When Sr3P2O8 (R-3m) is measured, the formation enthalpy is -980 kcal/mol (298 K). alpha-Sr3P2O8 [R-3m, rhombohedral] was studied in r2SCAN, where its formation energy equals -3.21 eV/atom. Within SOGGA, PtSbSe [P2_13, cubic] (remark: doubtful: it includes the strain energy of another functional's geometry) is found to have a formation energy of -0.45 eV/atom. Within r2SCAN, TiRhCu [Cmcm, orthorhombic] is found to have a formation energy of -0.48 eV/atom. Within WC, YPd2Sn [Fm-3m, cubic] is found to have a formation energy of -0.92 eV/atom. ordered Ba0.5Sr0.5NiZnGe2 [C222, orthorhombic] was studied in GAM, where its formation energy equals -0.09 eV/atom. HfTaPt2Si2 [Pmn2_1, orthorhombic] was studied in AM05 (remark: doubtful: it includes the strain energy of another functional's geometry), where its formation energy equals -0.99 eV/atom. Within PBEsol, ordered Cd2Zr0.25Ti0.75O4 [P2, monoclinic] is found to have a formation energy of -2.00 eV/atom. Within r2SCAN, ordered ScTa0.5Nb0.5O4 [Immm, orthorhombic] is found to have a formation energy of -3.40 eV/atom. Within HSE06, CoPt2Cu [P4/mmm, tetragonal] (remark: doubtful: it includes the strain energy of another functional's geometry) is found to have a formation energy of -0.36 eV/atom. Within PBEsol, TiTaWRu [P4mm] is found to have a formation energy of -0.34 eV/atom. Within PET-OMat-S (machine-learned potential), an atomically thin sheet of TiMo4S8Se2 [Cm, monoclinic] (1L) (remark: doubtful: it includes the strain energy of another functional's geometry) is found to have a formation energy of -0.90 eV/atom. Within r2SCAN, SrMg5SeS5 [P1, triclinic] is found to have a formation energy of -1.71 eV/atom. Au3In2Sn [P2_1/m, monoclinic] was studied in HSE06 (remark: doubtful: it includes the strain energy of another functional's geometry), where its formation energy equals -0.15 eV/atom. InAlSeS [Cm] was studied in MS2 (remark: doubtful: it includes the strain energy of another functional's geometry), where its formation energy equals -0.77 eV/atom. YNiP2 [I-4m2, tetragonal] was studied in r2SCAN, where its formation energy equals -1.16 eV/atom. Within PET-OMat-S (machine-learned potential), RhIr2Te6 [C2/m, monoclinic] is found to have a formation energy of -0.33 eV/atom.